When an isolated slab with 6 metal-atom layers built from bulk antipolar Pbca Hf₀.₅Zr₀.₅O₂ in the (010) orientation (indexed on a 10.0 × 5.2 × 5.1 Å cell, Hf and Zr in alternate planes, at +3% biaxial strain, bare) is calculated with r²SCAN+rVV10 (remark: not checked against measurements; it may have no barrier to the lower form; only metastable), the surface stress along the 5.21 Å cell edge (tensile positive) is -5.80 N/m and the surface shear stress magnitude along the 5.21 Å cell vector is 1.26 N/m.